Calculated properties

Within PET-OMat-S (machine-learned potential), Hg6S4SeTe in P3m1, trigonal is found to have a C44 of 12.54 GPa, a Poisson's ratio (Hill) of 0.352, a v_L (polycrystal) of 2.909 km s⁻¹, a polycrystalline transverse sound velocity of 1.391 km s⁻¹ and an elastic Debye temperature θ_D of 151.3 K.
calcium chloride in R-3m, rhombohedral was studied in rVV10, where its ω_max(Γ) of the simulation cell equals 287.0 cm^-1.
Within vdW-DF-cx, As2Ba2Mg2O in I4/mmm, tetragonal (remark: doubtful: it includes the strain energy of another functional's geometry) is found to have an E_f of -1.61 eV atom⁻¹.
Cd3S2Te3Zn2 in Imm2, orthorhombic was studied in Stillinger-Weber (force field), where its atomic volume equals 27.8 A^3/atom.
Within HSE, AgBrCl3Ga in P1, triclinic is found to have a length of lattice vector c of 6.735 Å, a volumetric mass density of 2.995 g/cc, a mean distance to the closest neighbouring atom of 2.292 Å, a shortest Cl–X distance (X in the first shell) of 2.192 Å and a d_max from Cl to its first coordination shell of 2.196 Å.
LuScSe2 in P4/mmm was studied in PET-OMat-S (machine-learned potential), where its E_f equals -1.58 eV atom⁻¹.
Within r²SCAN, Ba4As2HBr in R-3m (+3% biaxial strain in the (0001) plane) (remark: without LO-TO splitting) is found to have an ω_max(Γ) of 587 cm^-1.
InLaNa2Te4 in P2/m, monoclinic was studied in HSE, where its calculated band gap E_g equals 0.56 eV.
Within PET-OMAD-S (machine-learned potential), In2NbRh4Ta3 in Amm2, orthorhombic ((010) in-plane biaxial strain of +0.8%) is found to have an E_strain of 1.668 meV atom⁻¹ and an average in-plane normal stress (+ tensile, − compressive) of 1.963 GPa.
Within MS1, Fe2MnPb3 in Cmmm, orthorhombic is found to have a magnetic moment of 1.46 μB per atom.
Within r²SCAN, CaMnO6Si2 in R-3, rhombohedral (-3% strain applied along the [11-20] axis) is found to have a minimum optical phonon frequency ω_min at the Γ point (imaginary modes negative) of 127.0 cm^-1.
Within LDA, GeHgS in P3m1, trigonal ((0001) in-plane biaxial strain of -2.4%) is found to have an atomic volume of 22.5 A^3/atom.